Relaxed structures from a DFT study of these cases:
- tris(cyclopentadienyl)lanthanum adsorbed on a full inhibitor layer of (dimethylamino)trimethylsilane (bound by SiMe3(NMe2) + H* → SiC3H9* + C2H7N; 2.8 per nm²) on amorphous SiO2 with 4.1 OH per nm²
- the reaction O-[C3H9Si]* + LaCp3 → O-La(C5H5)2* + [C3H9Si]C5H5 (LaCp3 = tris(cyclopentadienyl)lanthanum) at a full inhibitor layer of (dimethylamino)trimethylsilane (bound by SiMe3(NMe2) + H* → SiC3H9* + C2H7N; 2.8 per nm²) on amorphous SiO2 with 4.1 OH per nm²
- the reaction O-H* + LaCp3 → O-La(C5H5)2* + CpH (LaCp3 = tris(cyclopentadienyl)lanthanum) at a full inhibitor layer of (dimethylamino)trimethylsilane (bound by SiMe3(NMe2) + H* → SiC3H9* + C2H7N; 2.8 per nm²) on amorphous SiO2 with 4.1 OH per nm²
- tris(cyclopentadienyl)lanthanum adsorbed on a full inhibitor layer of (dimethylamino)trimethylsilane (bound by SiMe3(NMe2) + H* → SiC3H9* + C2H7N; 2.8 per nm²), less one molecule per cell, on amorphous SiO2 with 4.1 OH per nm²
- the reaction O-H* + LaCp3 → O-La(C5H5)2* + CpH (LaCp3 = tris(cyclopentadienyl)lanthanum) at a full inhibitor layer of (dimethylamino)trimethylsilane (bound by SiMe3(NMe2) + H* → SiC3H9* + C2H7N; 2.8 per nm²), less one molecule per cell, on amorphous SiO2 with 4.1 OH per nm²
- the reaction O-[C3H9Si]* + LaCp3 → O-La(C5H5)2* + [C3H9Si]C5H5 (LaCp3 = tris(cyclopentadienyl)lanthanum) at a full inhibitor layer of (dimethylamino)trimethylsilane (bound by SiMe3(NMe2) + H* → SiC3H9* + C2H7N; 2.8 per nm²), less one molecule per cell, on amorphous SiO2 with 4.1 OH per nm²

They can include metastable forms and reference structures, such as a clean host or a free molecule. Learned potentials proposed many of the starting structures, and made any amorphous part.

A slab (C24H51LaO60Si32), relaxed in r2SCAN+rVV10 with the first 34 atoms held:
168
Lattice="12.0481 0 0 -0.1842 12.0409 0 0 0 30" pbc="T T F"
H 6.495 8.504 6
H 1.397 2.37 6.221
H 5.891 4.253 6.189
H 11.44 11.547 6.235
O 0.269 11.591 6.618
O 0.771 2.226 6.933
O 8.161 3.645 7.092
H 10.633 4.226 7.212
Si 6.606 3.958 7.436
Si 6.571 8.685 7.449
Si 0.771 0.764 7.654
O 7.192 10.182 7.744
H 2.94 4.14 7.884
Si 9.444 3.98 8.027
O 5.941 2.668 8.148
O 7.549 7.546 8.092
O 5.076 8.57 8.086
O 2.237 0.405 8.21
O 6.488 5.182 8.481
O 9.145 0.083 8.704
O 11.695 0.874 8.784
O 9.067 5.368 8.81
O 3.884 10.753 8.875
O 9.703 2.679 8.951
Si 7.654 6.183 8.968
Si 7.948 10.878 9.001
Si 3.326 0.06 9.346
Si 10.2 1.178 9.301
Si 4.285 9.267 9.312
O 8.806 9.659 9.647
O 2.968 8.441 9.835
O 6.863 11.426 10.101
O 5.329 9.28 10.562
O 2.308 11.819 10.685
Si 3.029 4.293 9.329
O 3.054 5.89 9.455
O 4.475 1.16 9.663
Si 5.375 2.508 9.67
O 4.389 3.736 9.996
O 1.814 3.609 10.159
O 7.32 6.388 10.536
Si 2.859 7.018 10.56
O 6.545 2.623 10.797
O 10.351 1.077 10.904
O 1.393 6.785 11.216
Si 9.188 9.461 11.218
O 11.728 3.244 11.535
O 10.664 10.002 11.524
O 4.119 7.041 11.595
Si 1.287 3.309 11.662
O 9.013 7.933 11.695
Si 7.119 11.491 11.727
O 9.068 3.174 11.767
Si 10.459 2.333 11.932
Si 4.979 8.398 11.913
O 7.975 0.869 12.031
Si 7.628 2.443 11.997
Si 7.669 7.057 11.952
Si 1.986 0.286 12.118
O 8.16 10.332 12.103
O 1.958 1.923 12.223
O 0.302 11.819 12.353
O 6.433 7.993 12.451
O 1.621 4.592 12.639
Si 1.102 6.145 12.677
Si 11.401 10.612 12.825
O 5.927 11.352 12.826
O 4.061 9.241 12.929
O 7.897 6.03 13.18
O 11.619 6.226 13.215
O 2.742 11.551 13.178
O 10.746 1.826 13.436
O 0.23 9.37 13.381
O 7.157 2.825 13.491
O 1.909 7.166 13.668
H 3.651 3.942 13.876
O 10.386 11.259 13.923
Si 3.368 10.276 13.957
Si 1.136 8.443 14.353
Si 10.286 0.719 14.535
Si 5.912 11.448 14.473
H 5.239 3.777 14.604
H 4.088 2.447 14.715
C 4.185 3.533 14.737
Si 8.1 6.58 14.715
Si 11.07 6.607 14.725
O 9.596 7.24 14.715
O 8.734 1.032 14.824
H 7.059 8.586 14.759
H 1.698 0.069 14.879
Si 7.421 2.009 14.906
O 2.296 9.447 14.875
O 4.471 10.882 14.947
O 6.193 0.929 14.996
O 7.015 7.697 15.137
O 7.033 10.518 15.182
H 1.497 5.179 15.328
H 3.946 6.53 15.413
O 0.078 7.708 15.355
H 1.936 1.692 15.464
H 7.783 4.429 15.639
H 11.67 4.659 15.632
O 10.919 5.259 15.602
C 1.83 0.655 15.783
O 7.928 5.426 15.831
O 11.105 0.882 15.91
H 1.167 3.573 16.031
O 7.461 3.04 16.107
H 2.767 0.328 16.24
C 1.679 4.528 16.183
Si 3.532 4.332 16.28
H 9.47 9.507 16.34
H 11.696 10.014 16.313
C 4.22 6.059 16.364
H 5.307 6.101 16.423
Si 0.34 0.354 16.833
Si 7.233 10.313 16.85
H 8.562 8.177 17.042
H 5.141 8.944 16.991
H 1.271 5.017 17.071
C 8.731 9.246 17.1
H 3.8 6.668 17.166
C -0.024 10.581 17.184
H 3.111 2.339 17.337
H 9.843 2.023 17.42
H 5.692 2.067 17.36
H 8.86 0.186 17.487
H 7.164 0.681 17.531
H 0.935 10.168 17.508
H 4.908 10.605 17.531
C 5.6 9.759 17.553
H 10.939 4.436 17.733
H 6.551 7.385 17.666
C 7.663 11.895 17.713
C 3.744 3.132 17.77
H 11.299 10.399 17.978
C 5.065 2.549 18.095
H 9.163 9.476 18.076
H 0.583 2.33 18.343
C 9.792 2.621 18.313
La 7.661 4.352 18.27
C 0.512 1.248 18.449
C 10.378 3.894 18.477
C 6.685 6.9 18.618
H 5.713 9.44 18.592
H 7.619 11.66 18.782
H 1.446 0.896 18.901
H 4.729 5.891 18.977
H 11.749 1.045 19.147
C 3.207 3.551 19.085
H 8.794 7.414 19.144
H 2.235 4 19.234
C 5.737 6.111 19.293
C 5.267 2.639 19.44
C 7.876 6.903 19.388
C 9.109 2.307 19.507
H 8.571 1.396 19.713
C 10.064 4.362 19.769
H 6.121 2.249 19.987
C 4.112 3.265 20.051
H 10.367 5.31 20.186
C 9.272 3.386 20.405
C 6.337 5.631 20.483
C 7.642 6.141 20.549
H 3.998 3.46 21.108
H 5.86 5.019 21.233
H 8.35 5.962 21.342
H 8.868 3.444 21.405

A slab (C16H37LaO60Si31), relaxed in r2SCAN+rVV10 with the first 34 atoms held:
145
Lattice="12.0481 0 0 -0.1842 12.0409 0 0 0 30" pbc="T T F"
H 6.495 8.504 6
H 1.397 2.37 6.221
H 5.891 4.253 6.189
H 11.44 11.547 6.235
O 0.269 11.591 6.618
O 0.771 2.226 6.933
O 8.161 3.645 7.092
H 10.633 4.226 7.212
Si 6.606 3.958 7.436
Si 6.571 8.685 7.449
Si 0.771 0.764 7.654
O 7.192 10.182 7.744
H 2.94 4.14 7.884
Si 9.444 3.98 8.027
O 5.941 2.668 8.148
O 7.549 7.546 8.092
O 5.076 8.57 8.086
O 2.237 0.405 8.21
O 6.488 5.182 8.481
O 9.145 0.083 8.704
O 11.695 0.874 8.784
O 9.067 5.368 8.81
O 3.884 10.753 8.875
O 9.703 2.679 8.951
Si 7.654 6.183 8.968
Si 7.948 10.878 9.001
Si 3.326 0.06 9.346
Si 10.2 1.178 9.301
Si 4.285 9.267 9.312
O 8.806 9.659 9.647
O 2.968 8.441 9.835
O 6.863 11.426 10.101
O 5.329 9.28 10.562
O 2.308 11.819 10.685
Si 2.992 4.296 9.328
O 3.013 5.893 9.456
O 4.477 1.161 9.665
Si 5.358 2.523 9.67
O 4.356 3.738 9.987
O 1.77 3.609 10.148
O 7.275 6.481 10.504
Si 2.86 7.018 10.572
O 6.512 2.679 10.818
O 10.32 1.082 10.909
Si 9.244 9.507 11.204
O 1.422 6.778 11.287
O 10.732 10.011 11.495
O 11.73 3.23 11.605
O 4.154 7.027 11.569
Si 1.3 3.304 11.673
O 9.015 7.99 11.694
Si 7.11 11.461 11.721
O 9.036 3.167 11.785
Si 7.656 7.145 11.906
Si 4.959 8.41 11.915
Si 10.436 2.329 11.95
Si 7.582 2.462 12.024
Si 2.015 0.285 12.136
O 7.84 0.88 12.069
O 8.259 10.412 12.089
O 1.989 1.918 12.192
O 0.335 11.813 12.389
O 6.409 8.004 12.524
O 1.718 4.561 12.642
Si 1.2 6.107 12.753
Si 11.43 10.598 12.836
O 5.934 11.121 12.784
O 3.945 9.229 12.861
O 7.981 6.014 13.004
O 2.769 11.606 13.245
O 11.738 6.115 13.356
O 0.229 9.329 13.378
O 10.648 1.802 13.452
O 7.162 2.853 13.554
O 1.97 7.176 13.719
O 10.391 11.234 13.916
Si 3.344 10.265 13.953
Si 1.161 8.447 14.372
Si 5.927 11.258 14.429
Si 10.184 0.673 14.529
Si 8.423 6.176 14.537
H 1.312 1.269 14.577
H 8.298 3.999 14.568
O 9.747 7.054 14.749
O 6.051 0.783 14.774
O 8.608 0.913 14.76
Si 7.265 1.84 14.896
H 4.079 4.039 14.885
Si 11.28 6.525 14.884
O 2.268 9.491 14.895
O 4.519 10.667 14.955
O 8.689 4.692 15.132
O 7.081 10.427 15.186
H 6.793 7.599 15.275
O 0.153 7.75 15.435
O 7.199 6.746 15.467
C 1.583 1.582 15.585
H 1.643 2.674 15.582
H 4.139 6.635 15.571
H 2.582 1.194 15.791
O 10.908 0.893 15.934
C 4.074 4.433 15.894
H 10.712 4.629 15.868
O 11.415 5.289 15.91
O 7.167 2.717 16.188
C 4.116 5.799 16.258
H 9.807 9.943 16.386
H 0.507 10.571 16.59
H 9.044 8.384 16.684
Si 0.29 0.971 16.776
Si 7.4 10.252 16.829
C 9.055 9.429 16.99
H 3.978 2.593 17.14
C 4.008 3.672 17.082
La 6.61 4.71 17.131
H 5.934 8.22 17.172
H 8.441 0.48 17.41
H 5.053 9.727 17.393
C 0.47 11.299 17.403
H 6.691 0.417 17.595
C 6.013 9.236 17.565
C 4.082 5.881 17.667
C 7.427 11.884 17.718
H 11.87 3.161 17.83
H 9.793 5.888 17.91
H 1.434 11.26 17.916
H 9.384 9.465 18.032
H 11.75 10.969 18.106
C 0.061 2.156 18.186
C 4.014 4.564 18.177
H 4.083 6.79 18.252
C 8.963 5.522 18.501
H 9.353 3.333 18.598
H 6.151 9.146 18.646
H 0.988 2.236 18.76
H 7.544 11.678 18.787
H 11.322 1.833 18.87
C 8.747 4.181 18.882
H 7.83 7.38 18.97
C 7.934 6.309 19.068
H 3.955 4.291 19.221
C 7.579 4.136 19.674
C 7.08 5.455 19.796
H 7.152 3.251 20.125
H 6.205 5.755 20.354
